Q: What does r2SCAN give for YAlO3 [Pnma]?
A: The orientationally averaged static dielectric constant ε(0) is 16.5, the mean polar optical phonon energy is 80 meV and the mean phonon frequency is 51 meV.
Experiment gives it a static permittivity of 16 (298 K).